DFT results

compound; space group; case; theory; remark; result
BaYPt2; P4/mmm; -; PBEsol; -; "elastic constant C13 51.14 GPa; elastic constant C33 138.7 GPa; elastic constant C44 21.48 GPa; Drude plasma energy (mean over directions) 4.797 eV; Drude plasma energy (in the basal plane) 5.187 eV; Drude plasma energy (along c) 3.902 eV"
Ga3BP4; Pmm2, orthorhombic; -; HSE12s; -; calculated band gap 1.58 eV
HgBeZn2S4; R3m; -; r2SCAN; -; calculated smallest direct gap 1.418 eV
phosphorus(V) fluoride (PF5); P63/mmc, hexagonal; at 1.5 GPa; PET-MAD-S 1.6+D3(BJ) (machine-learned potential); -; lowest optical phonon at the zone centre (negative if imaginary) 55.67 cm⁻¹
CaLaAsS; R3m, rhombohedral; -; r2SCAN+D3(BJ); doubtful; "mean electronic relative permittivity 8.090; long-wavelength refractive index (mean over directions) 2.844"
CdHg2TeSSe; P21, monoclinic; -; r2SCAN+D3(BJ); -; volume 29.4 Å³ per atom
Ca3BAsO3; P63/mmc, hexagonal; -; LDA; doubtful; hole mass (harmonic mean over directions) 0.725 m_e
PtAl6Ge2; P-62m, hexagonal; -; HSE06; doubtful: it includes the strain energy of another functional's geometry; energy of formation -0.31 eV per atom
TiGaAl; P4/nmm; on the lattice of HfGaAl; r2SCAN; -; "resistivity from phonons at 300 K (in the basal plane) 44.95 μΩ cm; resistivity from phonons at 300 K (along c) 36.23 μΩ cm; electron-phonon coupling constant λ 0.443; electrons' mean free path at 300 K 4.839 nm"
Ag2NaAsSe4; I-4, tetragonal; -; rev-vdW-DF2; -; calculated band gap 0.24 eV
ordered MgS0.5Te0.5; R3m, rhombohedral; +1.5% biaxial strain in the (0001) plane; r2SCAN; -; "lowest optical phonon at the zone centre (negative if imaginary) 66.81 cm⁻¹; mean lattice thermal conductivity at 300 K 11.09 W/(m K); lattice thermal conductivity across the c axis at 300 K 12.26 W/(m K); lattice thermal conductivity along the c axis at 300 K 8.741 W/(m K); mean lattice thermal conductivity at 300 K with a single isotope of each element 11.72 W/(m K)"
Ca3Sc4O9; R-3, rhombohedral; -; M06-SX; -; calculated band gap 5.57 eV
Ti2Pt2GeSi; R3m; -; MACE-MPA-0 (machine-learned potential); -; lowest optical phonon at the zone centre (negative if imaginary) 55.54 cm⁻¹
L21 MnCo2Si; -; +3% biaxial strain in the (110) plane; PBEsol+DMFT; -; "largest lasting moment of a d shell in the paramagnet 3.364 μB; largest instantaneous moment of a d shell 3.554 μB"
ordered Ga0.5Al0.5N; R-3m, rhombohedral; +1.6% uniaxial strain along [11-20]; r2SCAN; -; "lowest optical phonon at the zone centre (negative if imaginary) 180.1 cm⁻¹; mean lattice thermal conductivity at 300 K 17.66 W/(m K); lattice thermal conductivity across the c axis at 300 K 17.41 W/(m K); lattice thermal conductivity along the c axis at 300 K 18.16 W/(m K); mean lattice thermal conductivity at 300 K with a single isotope of each element 17.78 W/(m K)"
CaNiBN; P4/nmm, tetragonal; -; r2SCAN; -; "density of states within about 0.2 eV of the Fermi level 0.144 states/eV per atom; shear modulus (Hill average) 78.89 GPa; Young's modulus (Hill average) 198.7 GPa; elastic constant C11 219.6 GPa; elastic constant C12 101.2 GPa; elastic constant C13 90.74 GPa"
CsLiHgF6; P312, trigonal; -; LDA; -; lowest optical phonon at the zone centre (negative if imaginary) 53.11 cm⁻¹
KNaMg2As2; P4mm; -; PBEsol; -; bulk modulus 31 GPa
Z-phase TaCrN; P4/nmm; -; r2SCAN; -; "lattice constant a 2.995 Å; lattice constant c 7.376 Å; density 12.40 g/cm³; mean distance to the nearest neighbour 2.102 Å; shortest distance from N to its first shell of neighbours 2.079 Å; longest distance from N to its first shell of neighbours 2.315 Å"
GaAl3P3N; Pmm2; -; OFR2; -; hole mass (harmonic mean over directions) 0.349 m_e
ordered YTe0.75Se1.25; Fmm2, orthorhombic; -; PBEsol; -; volume 24.4 Å³ per atom
Sr2Au; Pnnm, orthorhombic; -; OFR2; -; energy of formation -0.53 eV per atom
Ta2WV2C5; P3m1, trigonal; -; optPBE-vdW; -; density of states within about 0.2 eV of the Fermi level 0.829 states/eV per atom
CdCu2GeTeSe3; Cm; -; PBEsol; -; bulk modulus 62 GPa
Ba2CuO2F2; I4/mmm, tetragonal; +1.8% shear strain between [110] and [001]; PBEsol; -; "density of states within about 0.2 eV of the Fermi level 0.105 states/eV per atom; energy relative to the unstrained cell 0.401 meV/atom; shear stress 0.458 GPa"
VRu; P4/mmm; -; PBEsol; -; energy of formation -0.22 eV per atom
VNi2Zn; P4/mmm, tetragonal; -; PBEsol; -; bulk modulus 197 GPa
Rb3NbO4; I4/mmm, tetragonal; -; r2SCAN; -; lowest optical phonon at the zone centre (negative if imaginary) -577.6 cm⁻¹
Sc2HfIn3; P4/mmm, tetragonal; -; PET-OMAD-S (machine-learned potential); -; energy of formation -0.40 eV per atom
TiSTe; P-3m1; -1.5% biaxial strain in the (0001) plane; LDA; -; volume 20.3 Å³ per atom
Lu3ScN2O3; Cm; -; SevenNet-l3i5 (machine-learned potential); -; bulk modulus 118 GPa
V2Ru; P-3m1; -; MACE-MPA-0 (machine-learned potential); -; lowest optical phonon at the zone centre (negative if imaginary) 173.5 cm⁻¹